Al1 Ge2 Nb12 Sb1 (211) (space group Fm-3, no. 202) by DFT (PBEsol) => work function 3.9 eV
L12 HfAl3 (space group Pm-3m, no. 221) by DFT (PBEsol) => rise of pressure for each kelvin at fixed volume and 300 K by PBEsol 3.78 MPa/K
As1 K1 Mn2 Se1 (space group I4mm, no. 107) by r2SCAN meta-GGA => electron effective mass 1.48 electron masses
hafnium zirconium selenide (HfZrSe3) (space group C2/m, no. 12) by r2SCAN, from the optical spectrum => plasma energy of the free electrons 3.88 eV
P1 Pd1 S1 (space group P2_1/c, no. 14) by r2SCAN meta-GGA => calculated least direct gap 1.10 eV; vs experimental value: P1 Pd1 S1 (Pbcn): band gap = 1.4 eV (single crystal, 300 to 450 K, thermal gap, twice the activation energy, resistivity vs temperature)
lutetium protactinium oxide (LuPaO4) (space group R-3m, no. 166) by r2SCAN, of the electrons alone, at long wavelengths => refractive index 2.230, birefringence 0.054
ordered K0.5Li0.5BiO2 (space group C2, no. 5) by HSE06 hybrid DFT => calculated band gap 2.7 eV
lithium dysprosium oxide (LiDyO2) (space group P2_1/c, no. 14) by r2SCAN meta-GGA (remark: without LO-TO splitting) => highest zone-center phonon 640 cm⁻¹
rock-salt SrO (space group Fm-3m) by r2SCAN meta-GGA => magnetic moment 0.0 μB per atom
As1 Na1 Te2 (space group R-3m, no. 166), temperature: 600, carriers: holes, doping: 19 by AMSET in r2SCAN with spin-orbit coupling => Seebeck coefficient with 10¹⁹ holes per cm³ at 600 K by AMSET 542 μV/K
Al4 C1 O4 (space group I-4, no. 82) by an optimally tuned hybrid => calculated band gap 5.7 eV
potassium rhodium phosphide (KRh2P2) (space group I4/mmm, no. 139) by r2SCAN meta-GGA => share of sunlight that a flat surface absorbs 61 %, plasmonic quality −ε1/ε2 at 633 nm 0.00, reflectance at 633 nm 32 %, share of daylight that a film 10 nm thick passes 41 %
Ba2SbTe2F3 (space group Aem2) by rev-vdW-DF2 => volume 27 Å³ per atom
sodium aluminum sulfide (Na5AlS4) (space group P-42m, no. 111) by a calculation of effective masses (r2SCAN on HSE06's structure, without spin-orbit coupling) => hole mass in the lightest direction 2.49 mₑ, hole mass in the heaviest direction 4.35 mₑ, holes' distance to the next band at their edge 0.49 eV, least vertical distance from the electrons' band to the next, near its edge, in r2SCAN 1.39 eV, holes' least distance to the next band, among the states near their edge 0.05 eV, distance from the electrons' edge to the other spin's 0.00 eV
Pb2YPdO6 (space group Cmmm) by r2SCAN, for the best-conducting or the mean polarisation => energy of the lowest plasmon for the best-conducting or the mean polarisation 1.11 eV
RaPbHf2S6 (space group R3) by r2SCAN+rVV10 (remark: without LO-TO splitting) => highest zone-center phonon 439 cm⁻¹